Calculations on Ag2SrS2 (I41/amd) with LAK (remark: doubtful: it includes the strain energy of another functional's geometry) yield a ΔEf of -1.13 eV/atom.
Calculations on Hf2PbCaO6 (Imm2) ((100) biaxial strain, ε = +3%) with HSE06 hybrid DFT yield a calculated bandgap of 4.31 eV.
Calculations on ordered In0.2Ga0.4Al0.4P0.6Sb0.4 (Cm) with r2SCAN meta-GGA yield an electron effective mass m* of 0.36 mₑ.
Calculations on Cu3AsSe4 (P-43m) with PET-OMAD-S (machine-learned potential) yield a bulk modulus B of 70 GPa.
With HISS+SOC, we obtain for WHfNa2O6 (R-3) a c33 of 255.8 GPa, a c44 of 34.48 GPa, a Poisson's ratio (Voigt–Reuss–Hill average) of 0.316, a longitudinal wave speed cL in a polycrystal of 5.692 km s⁻¹, a shear sound speed (polycrystalline) of 2.952 km s⁻¹ and an elastic-constant Debye temperature TD of 431.5 K.
Calculations on B4 MgSe (+2% biaxial (0001) strain at constant perpendicular cell length) with r2SCAN meta-GGA yield an E(ε) − E(0) of 7.315 meV atom⁻¹ and an average in-plane stress (σxx + σyy)/2 (tensile > 0) of 2.139 GPa.
Calculations on AgGeP2 (I-42d) with MACE-MPA-0 (machine-learned potential) (remark: without LO-TO splitting) yield an ω_max(Γ) of 280 1/cm.
With r2SCAN meta-GGA, we obtain for ordered W0.8Mo0.2 (Fmmm) a maximum distance from Mo to its first-shell neighbors of 2.742 Å.
Calculations on Al3CuNi4 (P4/mmm) with HSE12s yield a calculated bandgap of 0.00 eV.
With rev-vdW-DF2, we obtain for Zr2CSi (Pmn21) a calculated bandgap of 0.00 eV.
With HSE06 hybrid DFT, we obtain for ScAg2BO4 (I-4) a calculated bandgap of 2.38 eV.
Calculations on SnTiZr (P4/nmm) with r2SCAN meta-GGA yield an out-of-plane (c-axis) ρλ product of 51.84 10⁻¹⁶ Ω m².
Calculations on NbTa2TiC2 (Pm) with HISS yield a volume per atom of 13.5 Å³ per atom.
With HISS, we obtain for TiCs2F4Cl2 (C2/m) (pressure: 1 GPa) (remark: without LO-TO splitting) an ω_max(Γ) of 606 1/cm.
With AM05, we obtain for ZrVCN (P4/nmm) an electronic DOS in a window of about ±0.2 eV centered on the Fermi energy of 0.477 states/eV per atom.
With rVV10, we obtain for Pb2VI6 (C2/m) a ΔEf of -0.90 eV/atom.